amorphous In-Ga-O with In:Ga = 3:1, In atom (bonded to 6 O at 2.08 to 2.34 Å) (the higher in coupling of 2 such), undefected host, quenched structure no. 4 by LAK on r2SCAN geometries (remark: such values missed their lab check, which had only other elements; a learned potential made the glass) → indium-115 quadrupolar coupling C_Q 155 MHz
amorphous In-Ga-Zn oxide (In:Ga:Zn = 1:3:2), In atom (bonded to 6 O at 2.08 to 2.28 Å), defect-free, quenched sample 4 by LAK on r2SCAN geometries (remark: such values missed their lab check, which had only other elements; a learned potential made the glass) → indium-115 quadrupolar coupling C_Q -218 MHz
am-InGaZnO₄, In atom (bonded to 6 O; 3.65 Å from the defect) at an O vacancy (charge +2; the missing O was bonded to 1 In, 1 Ga and 1 Zn; nearest metals Zn at 2.3 Å, In at 2.6 Å, Ga at 2.7 Å, Zn at 3.2 Å and In at 3.4 Å) by r2SCAN (remark: such values missed their lab check, which had only other elements; a learned potential made the glass) → indium-115 quadrupolar coupling C_Q -129 MHz, η_Q 0.51
amorphous In-Ga-O with In:Ga = 1:1, In atom (bonded to 5 O; to 6 O without the defect; 2.72 Å from the defect) at an O vacancy (charge 0; the missing O was bonded to 2 In and 1 Ga; nearest metals Ga at 1.5 Å, In at 1.7 Å, In at 2.7 Å, Ga at 3.1 Å and Ga at 3.2 Å) by LAK on r2SCAN geometries (remark: such values missed their lab check, which had only other elements; a learned potential made the glass) → indium-115 quadrupolar coupling C_Q 332 MHz
In-Ga-Zn oxide (amorphous, 2:2:1 metal atomic ratio), In atom (bonded to 6 O; 2.86 Å from the defect) at interstitial H (charge -1; as a hydroxyl; nearest metals Ga at 2.4 Å, In at 2.6 Å, In at 2.6 Å, In at 2.6 Å and In at 2.9 Å) by LAK on r2SCAN geometries (remark: such values missed their lab check, which had only other elements; a learned potential made the glass; it may ionize in a larger cell; metals trap two of the electrons, and in HSE06 such forms are almost never as stable as charge +1; the sign means little, as η is near 1) → indium-115 quadrupolar coupling C_Q -127 MHz
am-In₂O₃, In atom (bonded to 6 O; 3.86 Å from the defect) at an O vacancy (charge +2; the missing O was bonded to 3 In; nearest metals In at 2.4 Å, In at 2.6 Å, In at 2.8 Å, In at 3.8 Å and In at 3.9 Å) by HSE06 on r2SCAN geometries (remark: such values missed their lab check, which had only other elements; a learned potential made the glass) → indium-115 quadrupolar coupling C_Q -199 MHz
In-Ga-Zn oxide (amorphous, 2:1:1 metal atomic ratio), In atom (bonded to 6 O at 2.14 to 2.28 Å), undefected host, quenched structure no. 3 by r2SCAN (remark: such values missed their lab check, which had only other elements; a learned potential made the glass) → indium-115 quadrupolar coupling C_Q 173 MHz, η_Q 0.31
amorphous In-Ga-Zn oxide (In:Ga:Zn = 5:1:3), In atom (bonded to 6 O; 3.53 Å from the defect) at an O vacancy (charge 0; the missing O was bonded to 3 In and 1 Zn; nearest metals In at 1.7 Å, In at 1.9 Å, Zn at 2.2 Å, In at 2.7 Å and In at 3.5 Å) by HSE06 on r2SCAN geometries (remark: such values missed their lab check, which had only other elements; a learned potential made the glass) → indium-115 quadrupolar coupling C_Q -270 MHz